Computed values

| Compound | Symmetry | Functional | Shear modulus [GPa] | Young's modulus [GPa] |
|---|---|---|---|---|
| SrCrO2 | Cmcm | r2SCAN meta-GGA | 58 | 145 |
| TiCoPd2 | P4/mmm | r2SCAN meta-GGA | 96 | 246 |
| zinc-blende Ge0.5Si0.5 | - | r2SCAN meta-GGA | 64 | 153 |
| Mn2Sb2Sr3Te2 | R-3m | r2SCAN+rVV10 | 26 | 64 |